monoclinic S4SnTi (C2/m, no. 12) by optB88-vdW => formation energy -1.0 eV per atom
rhombohedral Al2CdO3S (R-3m, no. 166) by LDA (remark: doubtful: it includes the strain energy of another functional's geometry) => formation energy -2.2 eV per atom
W2MoTe2S2Se2, sheet by revTPSS => formation energy -0.5 eV per atom
Mg2CdSe2S (Cmc21) by PBEsol => formation energy -1.0 eV per atom
Ge2SiC (R3m) by PET-OMAD-S (machine-learned potential) => formation energy 0.5 eV per atom
monoclinic BaBiCl8La (C2, no. 5) by PBEsol => formation energy -2.0 eV per atom
rhombohedral CuGePdSi3 (R3m, no. 160) by r2SCAN+rVV10 => formation energy 0.0 eV per atom
hexagonal AlGaIn2P4Sn8 (P-6m2, no. 187) by PBEsol => formation energy 0.0 eV per atom
cubic AsBi3Fe4V4 (P-43m, no. 215) by r2SCAN => formation energy 0.2 eV per atom
rhombohedral Pd4S5Te3 (R3, no. 146) by PBEsol (remark: doubtful: it includes the strain energy of another functional's geometry) => formation energy -0.3 eV per atom
SnPb3Ge4 (I-42m) by optB88-vdW (remark: doubtful: it includes the strain energy of another functional's geometry) => formation energy 0.2 eV per atom
monoclinic PtS2Se2Sn (C2/m, no. 12), ultrathin sheet, 1 layer by r2SCAN+rVV10+SOC (remark: doubtful: it includes the strain energy of another functional's geometry) => formation energy -0.4 eV per atom
orthorhombic HfNb2O8V (Pmmm, no. 47) by r2SCAN (remark: doubtful: it includes the strain energy of another functional's geometry) => formation energy -3.0 eV per atom
defect chalcopyrite CdGa2Se4 (I-4) by PBE => formation energy -0.6 eV per atom
tetragonal BaO4SrTi (I4mm, no. 107) by revPBE (remark: doubtful: it includes the strain energy of another functional's geometry) => formation energy -2.8 eV per atom [observed: BaO4SrTi (phase not stated): formation enthalpy = -2276.1 kJ/mol]
FeSe (P4/nmm) by PET-OMat-S (machine-learned potential) (remark: doubtful: it includes the strain energy of another functional's geometry) => formation energy -0.3 eV per atom [observed: formation enthalpy = -75.3 kJ/mol (298 K)]
TaS2 (R-3m), sheet, 1 layer by PET-MAD-S 1.6 (machine-learned potential) (remark: doubtful: it includes the strain energy of another functional's geometry) => formation energy -1.2 eV per atom
FeVO4 (Cmcm) by r2SCAN (remark: not the ground state) => formation energy -2.2 eV per atom [observed: FeVO4 (P-1): formation enthalpy = -277.72 kcal/mol, or -2.0072 eV/atom (298 K)]
hexagonal SiTa2V3 (P6_3/mmc, no. 194) by PBEsol => formation energy -0.4 eV per atom
rhombohedral AgNa3O2 (R-3c, no. 167) by MACE-MPA-0 (machine-learned potential) => formation energy -1.0 eV per atom
orthorhombic MoTe4W (Pmn2_1, no. 31) by LDA (remark: doubtful: it includes the strain energy of another functional's geometry) => formation energy -0.1 eV per atom
monoclinic HfSe2TaTe2 (Pm, no. 6) by PBE (remark: doubtful: it includes the strain energy of another functional's geometry) => formation energy -0.8 eV per atom
Au2Hg6S3O (Pmm2) by MACE-MPA-0 (machine-learned potential) (remark: doubtful: it includes the strain energy of another functional's geometry) => formation energy 0.0 eV per atom
Mo2Se3Te, sheet by PBEsol => formation energy -0.6 eV per atom
rhombohedral C3Nb2Ta2 (R3m, no. 160) by MACE-MPA-0 (machine-learned potential) => formation energy -0.6 eV per atom
monoclinic C3GeO16Si4 (C2, no. 5) by MACE-MPA-0 (machine-learned potential) => formation energy -2.0 eV per atom
tetragonal AsCuSiZr (P4/nmm, no. 129) by PET-OMAD-S (machine-learned potential) => formation energy -0.7 eV per atom
trigonal LiSbTe2 (P-3m1, no. 164) by PBEsol => formation energy -0.4 eV per atom
orthorhombic CdMg5Se7Zn (Imm2, no. 44) by LDA => formation energy -1.0 eV per atom
In2BiGaO6 (R3) by rSCAN (remark: doubtful: it includes the strain energy of another functional's geometry) => formation energy -1.7 eV per atom
cubic Co3Fe (Pm-3m, no. 221) by r2SCAN => formation energy 0.0 eV per atom
B20 CoGe (P2_13, no. 198) by PBE => formation energy -0.2 eV per atom